Computed values

Calculations on Tl3MgCd2F9 (P-3m1) with r²SCAN yield an electrons per atom (filled shells, Tl 6s) of 1.9, a band centre from the valence band top (filled shells, Tl 6s) of -1.77 eV, an electrons per atom (filled shells, Tl 6p) of 0.5, a band centre from the valence band top (filled shells, Tl 6p) of -2.60 eV, an electrons per atom (filled shells, Cd 4d) of 9.9 and a band centre from the valence band top (filled shells, Cd 4d) of -5.34 eV.